First-principles data

formula & space group & method & result & experiment \\
\hline
Rb₄CrSe₄ & No. 137 & r2SCAN+rVV10 & DOS effective mass md* of the conduction band 5.1 m_e; effective density of states in the conduction band at 300 K 2.9e+20 cm^-3; E(next same-spin CB) − E(lowest CB) 0.00 eV; absolute energy difference between the majority- and minority-spin conduction band edges 1.00 eV; hole effective mass 3.1 m_e; DOS effective mass m*_DOS (holes) 1.8 m_e & - \\
K₂Er₂HfSe₆ & No. 12 & r2SCAN+rVV10 & DOS effective mass md* of the conduction band 1.0 m_e; effective density of states in the conduction band at 300 K 2.7e+19 cm^-3; CB1–CB2 separation 0.33 eV; hole effective mass 0.63 m_e; DOS effective mass m*_DOS (holes) 1.3 m_e; effective density of states in the valence band at 300 K 3.6e+19 cm^-3 & - \\
K2PuTiTe4 & P2/m & r2SCAN+rVV10 & DOS effective mass md* of the conduction band 4.6 m_e; effective density of states in the conduction band at 300 K 2.4e+20 cm^-3; E(next same-spin CB) − E(lowest CB) 0.01 eV; absolute energy difference between the majority- and minority-spin conduction band edges 0.60 eV; hole effective mass 0.34 m_e; DOS effective mass m*_DOS (holes) 0.31 m_e & - \\
CaAgP & No. 62 & r2SCAN & DOS effective mass md* of the conduction band 0.37 m_e; effective density of states in the conduction band at 300 K 5.6e+18 cm^-3; CB1–CB2 separation 0.23 eV; hole effective mass 0.23 m_e; DOS effective mass m*_DOS (holes) 0.31 m_e; effective density of states in the valence band at 300 K 4.3e+18 cm^-3 & - \\
C₁₃H₁₀N₂O₄ & No. 4 & r2SCAN+rVV10 & DOS effective mass md* of the conduction band 5.6 m_e; effective density of states in the conduction band at 300 K 3.3e+20 cm^-3; CB1–CB2 separation 0.00 eV; hole effective mass 6.0 m_e; DOS effective mass m*_DOS (holes) 4.4 m_e; effective density of states in the valence band at 300 K 2.3e+20 cm^-3 & - \\
FrCoTaO₂F₄ & No. 5 & r2SCAN+U & DOS effective mass md* of the conduction band 5.5 m_e; effective density of states in the conduction band at 300 K 3.2e+20 cm^-3; E(next same-spin CB) − E(lowest CB) 0.00 eV; hole effective mass 15 m_e; DOS effective mass m*_DOS (holes) 14 m_e; effective density of states in the valence band at 300 K 1.4e+21 cm^-3 & - \\
Rb₂WSCl₅ & No. 107 & r2SCAN+U+rVV10 & DOS effective mass md* of the conduction band 4.1 m_e; effective density of states in the conduction band at 300 K 2.1e+20 cm^-3; E(next same-spin CB) − E(lowest CB) 0.06 eV; hole effective mass 15 m_e; DOS effective mass m*_DOS (holes) 8.3 m_e; effective density of states in the valence band at 300 K 6e+20 cm^-3 & - \\
K₄FeO₄ & No. 2 & r2SCAN+U & DOS effective mass md* of the conduction band 16 m_e; effective density of states in the conduction band at 300 K 1.6e+21 cm^-3; E(next same-spin CB) − E(lowest CB) 0.02 eV; hole effective mass 8.2 m_e; DOS effective mass m*_DOS (holes) 12 m_e; effective density of states in the valence band at 300 K 1e+21 cm^-3 & - \\
C₂₀H₁₂ClFO₂S & No. 2 & r2SCAN+rVV10 & DOS effective mass md* of the conduction band 3.9 m_e; effective density of states in the conduction band at 300 K 1.9e+20 cm^-3; CB1–CB2 separation 0.07 eV; hole effective mass 2.2 m_e; DOS effective mass m*_DOS (holes) 3.0 m_e; effective density of states in the valence band at 300 K 1.3e+20 cm^-3 & - \\
PbSe & No. 139 & r2SCAN+rVV10 & DOS effective mass md* of the conduction band 1.2 m_e; effective density of states in the conduction band at 300 K 3.1e+19 cm^-3; CB1–CB2 separation 2.69 eV; hole effective mass 0.25 m_e; DOS effective mass m*_DOS (holes) 0.74 m_e; effective density of states in the valence band at 300 K 1.6e+19 cm^-3 & PbSe (halite, Fm-3m): hole mass = 0.34 m_e \\
half-Heusler HfCoAs & - & r2SCAN & DOS effective mass md* of the conduction band 6.8 m_e; effective density of states in the conduction band at 300 K 4.4e+20 cm^-3; CB1–CB2 separation 1.14 eV; hole effective mass 1.3 m_e; DOS effective mass m*_DOS (holes) 5.4 m_e; effective density of states in the valence band at 300 K 3.2e+20 cm^-3 & - \\
Sr₂La₂MgMnO₈ & No. 12 & r2SCAN+U & DOS effective mass md* of the conduction band 2.7 m_e; effective density of states in the conduction band at 300 K 1.1e+20 cm^-3; E(next same-spin CB) − E(lowest CB) 0.11 eV; hole effective mass 2.8 m_e; DOS effective mass m*_DOS (holes) 4.0 m_e; effective density of states in the valence band at 300 K 2e+20 cm^-3 & - \\
C₇H₅NO₃S & No. 14 & r2SCAN+rVV10 & DOS effective mass md* of the conduction band 14 m_e; effective density of states in the conduction band at 300 K 1.3e+21 cm^-3; CB1–CB2 separation 0.00 eV; hole effective mass 4.5 m_e; DOS effective mass m*_DOS (holes) 4.4 m_e; effective density of states in the valence band at 300 K 2.3e+20 cm^-3 & - \\
MgNiFeO(PO4)2 & Pnma & r2SCAN+U & DOS effective mass md* of the conduction band 6.0 m_e; effective density of states in the conduction band at 300 K 3.7e+20 cm^-3; E(next same-spin CB) − E(lowest CB) 0.00 eV; hole effective mass 3.9 m_e; DOS effective mass m*_DOS (holes) 6.4 m_e; effective density of states in the valence band at 300 K 4.1e+20 cm^-3 & - \\
Tl₃Sm₃HfS₈ & No. 166 & r2SCAN+rVV10 & DOS effective mass md* of the conduction band 0.78 m_e; effective density of states in the conduction band at 300 K 1.7e+19 cm^-3; CB1–CB2 separation 0.47 eV; hole effective mass 0.41 m_e; DOS effective mass m*_DOS (holes) 0.47 m_e; effective density of states in the valence band at 300 K 8e+18 cm^-3 & - \\
Sm₇VO₄Se₈ & No. 55 & r2SCAN & DOS effective mass md* of the conduction band 5.0 m_e; effective density of states in the conduction band at 300 K 2.8e+20 cm^-3; E(next same-spin CB) − E(lowest CB) 0.00 eV; absolute energy difference between the majority- and minority-spin conduction band edges 0.50 eV; hole effective mass 18 m_e; DOS effective mass m*_DOS (holes) 7.9 m_e & - \\
CrGe₂F₆ & No. 15 & r2SCAN+U+rVV10 & DOS effective mass md* of the conduction band 10 m_e; effective density of states in the conduction band at 300 K 8e+20 cm^-3; E(next same-spin CB) − E(lowest CB) 0.00 eV; hole effective mass 48 m_e; DOS effective mass m*_DOS (holes) 14 m_e; effective density of states in the valence band at 300 K 1.4e+21 cm^-3 & - \\
Li₂PaUN₄ & No. 119 & r2SCAN & DOS effective mass md* of the conduction band 5.6 m_e; effective density of states in the conduction band at 300 K 3.4e+20 cm^-3; E(next same-spin CB) − E(lowest CB) 0.00 eV; absolute energy difference between the majority- and minority-spin conduction band edges 0.37 eV; hole effective mass 1.5 m_e; DOS effective mass m*_DOS (holes) 2.3 m_e & - \\
ZnGa2TeSe3 & P1 & r2SCAN+rVV10 & DOS effective mass md* of the conduction band 0.18 m_e; effective density of states in the conduction band at 300 K 1.9e+18 cm^-3; CB1–CB2 separation 0.58 eV; hole effective mass 0.47 m_e; DOS effective mass m*_DOS (holes) 0.94 m_e; effective density of states in the valence band at 300 K 2.3e+19 cm^-3 & - \\
Sr₂CoF₆ & No. 14 & r2SCAN+U & DOS effective mass md* of the conduction band 29 m_e; effective density of states in the conduction band at 300 K 3.8e+21 cm^-3; E(next same-spin CB) − E(lowest CB) 0.00 eV; absolute energy difference between the majority- and minority-spin conduction band edges 1.24 eV; DOS effective mass m*_DOS (holes) 18 m_e; effective density of states in the valence band at 300 K 1.9e+21 cm^-3 & - \\
Rb₂MnHf₂Se₆ & No. 12 & r2SCAN+rVV10 & DOS effective mass md* of the conduction band 1.8 m_e; effective density of states in the conduction band at 300 K 6.2e+19 cm^-3; E(next same-spin CB) − E(lowest CB) 0.02 eV; hole effective mass 2.6 m_e; DOS effective mass m*_DOS (holes) 4.4 m_e; effective density of states in the valence band at 300 K 2.3e+20 cm^-3 & - \\
ZnBeSe2 & P-4m2 & r2SCAN & DOS effective mass md* of the conduction band 0.27 m_e; effective density of states in the conduction band at 300 K 3.5e+18 cm^-3; CB1–CB2 separation 0.14 eV; hole effective mass 0.55 m_e; DOS effective mass m*_DOS (holes) 1.2 m_e; effective density of states in the valence band at 300 K 3.4e+19 cm^-3 & - \\
LaAgTa₂O₇ & No. 119 & r2SCAN & DOS effective mass md* of the conduction band 1.4 m_e; effective density of states in the conduction band at 300 K 4e+19 cm^-3; CB1–CB2 separation 0.05 eV; hole effective mass 7.5 m_e; DOS effective mass m*_DOS (holes) 13 m_e; effective density of states in the valence band at 300 K 1.2e+21 cm^-3 & - \\
Na₃AuH₄ & No. 31 & r2SCAN & DOS effective mass md* of the conduction band 0.94 m_e; effective density of states in the conduction band at 300 K 2.3e+19 cm^-3; CB1–CB2 separation 0.44 eV; hole effective mass 0.86 m_e; DOS effective mass m*_DOS (holes) 1.7 m_e; effective density of states in the valence band at 300 K 5.4e+19 cm^-3 & - \\
half-Heusler ThRhSb & - & r2SCAN+rVV10 & DOS effective mass md* of the conduction band 1.5 m_e; effective density of states in the conduction band at 300 K 4.8e+19 cm^-3; CB1–CB2 separation 1.07 eV; hole effective mass 0.37 m_e; DOS effective mass m*_DOS (holes) 1.2 m_e; effective density of states in the valence band at 300 K 3.2e+19 cm^-3 & - \\
C₁₀H₁₂ClNO₃S & No. 2 & r2SCAN+rVV10 & DOS effective mass md* of the conduction band 5.5 m_e; effective density of states in the conduction band at 300 K 3.2e+20 cm^-3; CB1–CB2 separation 0.19 eV; hole effective mass 15 m_e; DOS effective mass m*_DOS (holes) 10 m_e; effective density of states in the valence band at 300 K 8.1e+20 cm^-3 & - \\
BaYGe₄N₇ & No. 186 & r2SCAN & DOS effective mass md* of the conduction band 0.26 m_e; effective density of states in the conduction band at 300 K 3.4e+18 cm^-3; CB1–CB2 separation 0.72 eV; hole effective mass 2.2 m_e; DOS effective mass m*_DOS (holes) 5.8 m_e; effective density of states in the valence band at 300 K 3.5e+20 cm^-3 & - \\
BaSrAm₂O₆ & No. 11 & r2SCAN & DOS effective mass md* of the conduction band 4.1 m_e; effective density of states in the conduction band at 300 K 2.1e+20 cm^-3; E(next same-spin CB) − E(lowest CB) 0.17 eV; hole effective mass 3.5 m_e; DOS effective mass m*_DOS (holes) 5.8 m_e; effective density of states in the valence band at 300 K 3.5e+20 cm^-3 & - \\
Ce₂NiF₁₀·8H₂O & No. 14 & r2SCAN+U+rVV10 & DOS effective mass md* of the conduction band 33 m_e; effective density of states in the conduction band at 300 K 4.7e+21 cm^-3; E(next same-spin CB) − E(lowest CB) 0.00 eV; absolute energy difference between the majority- and minority-spin conduction band edges 0.00 eV; hole effective mass 20 m_e; in-plane effective mass of holes 13 m_e & - \\
AgMnVCl6 & P-31c & r2SCAN+U & DOS effective mass md* of the conduction band 3.2 m_e; effective density of states in the conduction band at 300 K 1.4e+20 cm^-3; E(next same-spin CB) − E(lowest CB) 0.00 eV; absolute energy difference between the majority- and minority-spin conduction band edges 1.32 eV; hole effective mass 1.5 m_e; DOS effective mass m*_DOS (holes) 1.5 m_e & - \\
FrRbSeO3 & P-3m1 & r2SCAN & DOS effective mass md* of the conduction band 3.1 m_e; effective density of states in the conduction band at 300 K 1.4e+20 cm^-3; CB1–CB2 separation 0.19 eV; hole effective mass 3.3 m_e; DOS effective mass m*_DOS (holes) 7.8 m_e; effective density of states in the valence band at 300 K 5.5e+20 cm^-3 & - \\
Zn3OF4 & Cc & r2SCAN & DOS effective mass md* of the conduction band 0.38 m_e; effective density of states in the conduction band at 300 K 6e+18 cm^-3; CB1–CB2 separation 3.46 eV; hole effective mass 14 m_e; DOS effective mass m*_DOS (holes) 14 m_e; effective density of states in the valence band at 300 K 1.3e+21 cm^-3 & - \\